Calculated properties

formula & space group & system & functional & remark & result \\
\hline
O in fcc Cu: grain-boundary diffusion, Σ9 (221)[1-10] symmetric tilt & - & - & RPBE & the same calculation in r2SCAN missed its lab check & energy penalty for substitutional occupancy by O relative to its most stable state there 0.20 eV; energy difference between interstitial O and the most stable state of O there 0.00 eV \\
non-crystalline In–Ga–Zn oxide with [In]:[Ga]:[Zn] = 3:1:1 & - & O atom (bonded to 3 In and 1 Zn; 2.66 Å from the defect) at an O vacancy with one H 4.0 Å away (charge -1; as H on metal; the missing O was bonded to 2 In and 2 Zn; the metals nearest to the vacant site are Ga at 1.6 Å, In at 1.6 Å, Zn at 2.1 Å, Ga at 3.2 Å and Zn at 3.4 Å) & r2SCAN meta-GGA & such values missed their lab check; a learned potential made the glass; it may ionize in a larger cell; metals trap two of the electrons, and in HSE06 such forms are almost never as stable as charge +1 & nuclear quadrupole coupling constant C_Q of ¹⁷O 3.17 MHz; EFG asymmetry parameter η 0.44 \\
orthorhombic RhSi & Pnma & Be solute, rich limits set by the pure elements or spontaneous vacancies, ignoring other compounds & r2SCAN meta-GGA & not checked against measurements & equilibrium interstitial diffusion activation energy Q in the Rh-rich limit, measured from its lowest-energy site 2.45 eV; equilibrium interstitial diffusion activation energy Q in the Si-rich limit, measured from its lowest-energy site 1.67 eV \\
non-crystalline In–Ga–Zn oxide with [In]:[Ga]:[Zn] = 2:3:1 & - & Ga atom (bonded to 5 O; 3.58 Å from the defect) at interstitial H (charge -1; as H on metal; nearest metals Zn at 1.6 Å, Zn at 1.8 Å, In at 2.6 Å, Ga at 3.1 Å and Ga at 3.4 Å) & r2SCAN meta-GGA & not checked against measurements; a learned potential made the glass; usually not the lowest form at this charge; includes a lasting rearrangement of the glass; without the cell's charged background, about 0.2 eV higher per unit of positive charge; with the core hole its sign may differ & initial-state Ga 1s core-level shift (CLS) from the mean Ga binding energy in the defect-free film -0.05 eV; change in the atom's initial-state Ga 1s binding energy on introducing the defect 0.10 eV \\
cubic Dy2O3 & Ia-3 & interstitial Co atom (Co_i) & r2SCAN meta-GGA & - & nearest-neighbour Co–O distance, charge state +4 1.95 Å; nearest-neighbour Co–O distance, charge state +3 2.01 Å; nearest-neighbour Co–O distance, charge state +2 1.93 Å; nearest-neighbour Co–O distance, charge state +1 2.24 Å; nearest-neighbour Co–O distance, charge state -1 1.83 Å \\
Ru atom inserted into amorphous SrTiO3 & - & charge +2, mean over cells & PBEsol on r2SCAN geometries & not checked against measurements; a learned potential made the glass; an electronic state is unsure; a lower path may be missing & activation barrier for moving 10 Å from the ground-state site 2.73 eV \\
cubic Mo3Si & Pm-3n & Cl hopping between interstitial positions, at the highest saddle for diffusion in three dimensions, Cl next to 3 Mo and 2 Si & r2SCAN meta-GGA & rough, from a coarse k-mesh & defect relaxation volume 20.7 Å^3 \\
α-Al2O3 & R-3c & C on Al's site next to Zn on Al's site, charge +1, spin 1/2, about C1 symmetry, nucleus: O with 4 Al at 1.87 to 2.02 Å, 2.53 Å from the atom with the most spin & DD-PBE0 on HSE06 geometries & - & ¹⁷O A_iso -14.5 MHz; ¹⁷O anisotropic hfi parameter (A∥ − a)/2 -13.3 MHz; ¹⁷O quadrupolar coupling constant CQ 1.28 MHz; spin-up minus spin-down electron count in the atom's Voronoi cell 0.072 electrons \\
amorphous In-Zn oxide (In:Zn = 1:5) & - & Zn atom (bonded to 4 O at 1.94 to 2.04 Å), defect-free, quenched sample 4 & HSE06 on r2SCAN geometries & such values missed their lab check; a learned potential made the glass & ⁶⁷Zn NQCC (C_Q) -8.9 MHz \\
amorphous form of AlF3 & - & ligand transfer F* + B(CH3)3 → CH3* + BF(CH3)2, which hands CH3 to a top Al atom (originally bonded to 5 F), 1.39 nm² cell & RPBE//r2SCAN+rVV10 & r2SCAN+rVV10 missed its lab check on barriers; a higher saddle may lie on the way; one site of one small amorphous model & reaction barrier with respect to the adsorbed reactant 0.79 eV; TS energy relative to separated reactants 1.06 eV; ETS − E_products(ads) 0.66 eV; maximum energy climb along the path through desorption, from any state to a later one 1.06 eV \\
MIM structure with a monoclinic HfO2(010) dielectric, TiN(001) electrodes and 7.5 × 10¹⁴ cm⁻² of excess O & - & N atom (bonded to 6 Ti at 2.09 to 2.24 Å; 2.9 Å from the defect's centre; 4.4 Å into the electrode from the electrode's other outer plane) at O on N's site (4.4 Å into the electrode from the electrode's outer plane) in a stack & LAK ΔSCF on r2SCAN geometries & atoms' shifts narrowly missed their lab check; one small model of the interface & ΔBE (N 1s, same atom, with defect minus without) -0.12 eV \\
amorphous SiO2 with 4.1 OH per nm² & - & etch step (*O)2SiF2 + HF(g) → (*O)SiF3 + *OH (HF breaking the Si-O back bond), at a site where one Si atom starts bonded to F at 1.58, F at 1.58, O at 1.59, O at 1.61 Å, 1.45 nm² cell & transition-state theory on rev-vdW-DF2//r2SCAN+rVV10 & r2SCAN+rVV10 missed its lab check on barriers; one patch of a glass that a learned potential made; one site of one small amorphous model; the surface is metastable, as it has a lower form & log10 of the first-order rate constant in s⁻¹ for reaction of the adsorbed reactant at 25 °C -4.1; log10 of the first-order rate constant in s⁻¹ for reaction of the adsorbed reactant at 250 °C 2.9; log10 of the first-order rate constant in s⁻¹ for reaction of the adsorbed reactant at 600 °C 6.7 \\
Ge(100)-(2×1), with one H on each dimer atom & - & reaction Ge-H* + Si2Cl6 → Ge-Cl* + SiH(SiCl3)Cl2 (ligand's swap with surface hydrogen; SiCl3 = trichlorosilyl), 1.28 nm² cell & r2SCAN+rVV10 & not checked against measurements & ΔE_ads before reaction (negative if bound) -0.50 eV; energy of reaction between isolated reactants and isolated products 0.17 eV; energy change from separated reactants to products still adsorbed on the surface -0.32 eV; desorption energy E_des (gaseous product) 0.49 eV \\
zinc-blende Si0.5Ge0.5 & - & Ag-on-Si substitution (Ag_Si), an ordered alloy, charge 0, spin 1/2, about Cs symmetry, nucleus: Si with 4 Ge at 2.36 to 2.40 Å, 4.78 Å from the atom with the most spin & HSE06 hybrid DFT & not the lowest state that a search found; not HSE06's ground state; may be spin-contaminated; sensitive to the k-mesh; rough, as it's sensitive to the k-mesh; the isotropic part lacks core polarization & ²⁹Si principal hyperfine coupling constant (smallest in magnitude) 12.1 MHz; median-magnitude eigenvalue of A(²⁹Si) 12.5 MHz; largest-magnitude principal value of the ²⁹Si hyperfine tensor 21.5 MHz \\
β-Ga2O3 & C2/m & Os-on-Ga substitution (Os_Ga), on the Ga site with 6 O neighbours at a mean 2.00 Å, net spin 2 μB at charge +1 and 1 μB at charge 0 & r2SCAN meta-GGA & the host also self-traps holes; such values missed their lab check & full width at half maximum of the emission band at 0 K for hole capture at charge 0 0.51 eV \\
bilayer of WSiGeN4 (N-Si-N-W-N-Ge-N from the bottom) midway between AbBcBbA BaAcAaB and AbBcBbA CbBaBbC stacking & - & sites lettered from the bottom, anions in capitals & r2SCAN+rVV10 & not checked against measurements & energy relative to the AbBcBbA BaAcAaB stacking 37.98 meV per unit cell; vertical distance between the nearest atomic planes of adjacent layers 3.018 Å; change in electrostatic potential from the bottom vacuum to the top vacuum -1013.1 mV \\
silicon-doped Hf0.75Zr0.25O2, monoclinic P21/c polymorph, 6.25% cation-site doping & - & stress-free, one quasi-random Hf23Zr7Si2O64 cell & GGA-PBEsol & not checked against measurements & short lattice constant of the pseudocubic cell 5.108 Å; bpc (apc ≤ bpc ≤ cpc) 5.112 Å; pseudocubic long-axis length 5.323 Å \\
HfO2 on Si(110) with an interfacial SiO2 layer & - & interstitial H (charge -1; 0.6 Å into the amorphous SiO2 from the SiO2/HfO2 interface nearest the channel's lower face; nearest its centre are H at 0.0 Å, Hf at 2.0 Å and O at 2.2 Å) in a stack & PBEsol on HSE06 geometries & atoms' shifts narrowly missed their lab check; one small model of the interface & initial-state shift in the 4f binding energy of one hafnium atom caused by the defect centered 2.0 Å away -0.43 eV; initial-state shift in the 1s binding energy of one oxygen atom caused by the defect centered 2.2 Å away -0.06 eV; initial-state shift in the 4f binding energy of one hafnium atom caused by the defect centered 2.3 Å away -0.22 eV; initial-state shift in the 1s binding energy of one oxygen atom caused by the defect centered 2.3 Å away -0.75 eV; initial-state shift in the 1s binding energy of one oxygen atom caused by the defect centered 2.7 Å away -0.33 eV; initial-state shift in the 2p binding energy of one silicon atom caused by the defect centered 2.8 Å away -0.42 eV \\
a 6-atom Au cluster on monolayer MoSe2 & - & lowest form found, unreacted with the surface & GGA-PBEsol & the same calculation in r2SCAN+rVV10 missed its lab check & cluster binding energy per atom vs. separated adatoms on the surface (positive = bound) 1.41 eV; energy per atom relative to the bulk metal 1.22 eV; cluster binding energy per atom with respect to atoms in vacuum (> 0 if bound) 2.52 eV; E_frag (4 + 2 atoms, fragments adsorbed) 1.91 eV; E_frag (3 + 3 atoms, fragments adsorbed) 2.71 eV \\
bare rutile SnO2(110) & - & ordered monolayer of the amine C18H39N (R-NH2 → RNH2*, R = octadecyl), 4.66 molecules per nm², 2 per cell & optB88-vdW on rev-vdW-DF2 geometries & not checked against measurements; sensitive to the slab's thickness; not every molecule is bonded to the surface & average reaction energy per adsorbate (uncoated surface and gas as reference, negative = favourable) -3.38 eV \\
ZrO2 on Si(001) with an interfacial SiO2 layer & - & O atom (bonded to 2 Si at 1.61 to 1.65 Å with an angle of 148°; 2.2 Å from the defect's centre; 1.1 Å into the amorphous SiO2 from the Si/SiO2 interface at the channel's upper face) at an O vacancy (charge 0; 0.1 Å into the amorphous SiO2 from the Si/SiO2 interface at the channel's upper face) in a stack & r2SCAN ΔSCF on HSE06 geometries & atoms' shifts narrowly missed their lab check; one small model of the interface & ΔBE (O 1s, same atom, with defect minus without) -0.08 eV \\
pristine (11-20) facet of AlN & - & reaction N2H4(g) → N2H3* + H* (dissociative adsorption; N2H3 goes to the Al atom and H to the N atom) at two bonded surface atoms (bare Al and bare N), 1.07 nm² cell & rev-vdW-DF2//r2SCAN+rVV10 & r2SCAN+rVV10 missed its lab check on barriers & ΔE‡ relative to the adsorbed reactants 1.69 eV; ETS relative to the separated reactants -0.73 eV; activation barrier for the reverse reaction 1.15 eV \\
one NO molecule on free-standing nanoporous graphene (one C6 ring removed, 6 pore-edge C atoms replaced by O) & - & at the transition state for passing through & r2SCAN+rVV10 & - & max. harmonic vib. freq. of the guest (frozen host) 1962 1/cm; 2nd highest guest harmonic frequency in the rigid-sheet approximation 197 1/cm; 3rd highest harmonic vibrational frequency of the guest (sheet fixed) 173 1/cm; 4th highest harmonic vibrational frequency of the guest with the sheet fixed 109 1/cm; 5th highest harmonic vibrational frequency of the guest with the sheet fixed 102 1/cm \\
gaseous Al(NH2) & - & name: amidoaluminium & binary-encounter-Bethe (BEB) theory on G0W0 levels//ωB97X-D3(BJ) & not checked against measurements & total electron-impact ionization cross section at 10 eV 0.471 Å²; total electron-impact ionization cross section at 12 eV 1.31 Å²; total electron-impact ionization cross section at 15 eV 2.37 Å²; total electron-impact ionization cross section at 20 eV 3.91 Å²; total electron-impact ionization cross section at 30 eV 5.64 Å²; total electron-impact ionization cross section at 50 eV 6.64 Å² \\
solid Zr(C11H19O4)2(NMe2)2 (C11H19O4 has SMILES CC(C)(C)OC(=O)C=C([O-])OC(C)(C)C) & - & molecular crystal, space group P-1, 4 formula units per primitive cell, hypothetical packing copied from the Ti analogue & r2SCAN+rVV10//rev-vdW-DF2 & the same calculation in rev-vdW-DF2 missed its lab check on differences between like compounds & electronic energy change on sublimation (no vibrational terms) 146.4 kJ mol⁻¹; subl. enthalpy (298 K, ΔE_static − 2RT approximation) 141.5 kJ mol⁻¹ \\
gas-phase dissociative electron attachment e⁻ + YCl3(NMe3) → YCl2(NMe3)⁻ + Cl & - & - & r2SCAN-D4//ωB97X-D3(BJ) & not checked against measurements & reaction threshold energy from thermochemistry at 0 K 5.37 eV \\
unsupported (111) nanosheet comprising 2 cationic layers of orthorhombic Pca21-Hf0.5Zr0.5O2 & - & polar axis c, Hf and Zr in alternate planes, with 4 H2O taken up on each face and 1 × (H⁺ taken off on the positive face and H⁺ added on the negative face) per 45 Å² cell & HSE06 on r2SCAN+rVV10 geometries & not checked against measurements; some molecules are loosely bound and turn easily; sensitive to the arrangement of H; the k-mesh can miss a band edge & χ (P⁺ surface) 1.40 eV \\
vitreous WO3 & - & reaction W-O + H2S → W-SH + H-O of one molecule with one W-O bond, lowest found in a search over such bonds & r2SCAN+rVV10 & barely checked against measurements; a learned potential made the glass; its cells are open ones, with large voids; probably about 0.2 eV too low, to judge by coupled cluster on molecules; the search is unsure in glasses with a metal; the attacked bond doesn't fully break & ΔE‡ (relative to the separated gas molecule and glass) -0.28 eV \\
WC & P-6m2 & Hf migration by the vacancy mechanism, on W's site, paired with a vacancy of W & r2SCAN meta-GGA & not checked against measurements; activation energies built on it missed their lab check & migration energy in the (001) plane 3.91 eV; Em (3D), upper bound 4.04 eV; energy of the highest solute–vacancy exchange transition state above the lowest-energy solute–vacancy pair 2.19 eV \\
bare 4H-SiC(11-20) & - & surface Si atom (bonded to 3 C, and to C of the adsorbate; 0.1 Å above the adsorbate-free surface's top heavy atom) beside reacted GaMe3 (split into C2H6Ga (on C) and CH3 (on Si)), coverage 0.93 per nm² & PBEsol ΔSCF on r2SCAN+rVV10 geometries & its lab check passed, but had no case like this; other products may be lower & Si 2p3/2 binding energy (referenced to the vacuum level of the adsorbate-free surface, calibrated to one measured line) 105.19 eV; binding energy offset of the silicon 2p3/2 photoemission peak from the substrate's own peak -0.38 eV \\
interstitial H in amorphous In-Ga-Zn oxide (In:Ga:Zn = 2:1:1) & - & 171-atom sample no. 1 & HSE06 (relaxed in HSE06) + transition-state theory with r2SCAN prefactors & a learned potential made the glass; the activation energy is too high, to judge by measurements & log10 of the diffusion prefactor in cm²/s (charge +1, 100 to 400 °C) -1.3 \\
isolated Al atom adsorbed at the B-type ledge of Os(0001) (triangular microfacet geometry) & - & - & r2SCAN+rVV10 & this method missed its lab check on metal adatoms & adatom binding energy at the foot of the step, relative to the free atom (negative if bound) -5.184 eV \\